Computed values

## amorphous SiO2 with 4.1 OH per nm², reaction O-H* + ZrCp(NMe2)3 → O-Zr(C5H5)(NMe2)2* + HNMe2 (ZrCp(NMe2)3 = (cyclopentadienyl)tris(dimethylamido)zirconium) at a full inhibitor layer of (dimethylamino)trimethylsilane (bound by SiMe3(NMe2) + H* → SiC3H9* + C2H7N; 2.8 per nm²), 1.45 nm² cell
r2SCAN+rVV10 results
remark: an unconfirmed saddle; one patch of a glass that a learned potential made; the slab has a lower form
Bader charge on the reacting O atom in the transition state: -1.54 e
Bader charge on the reacting Zr atom in the transition state: 2.29 e